Computed values

- C10H2I2O2S2 (P21/c), at 4.5 GPa: r²SCAN+D3(BJ) (remark: without LO-TO splitting) top zone-centre optical mode 3229 cm^-1
- VNb2S3Se3 (No. 156): r²SCAN-L total magnetic moment per atom 0.13 Bohr magnetons per atom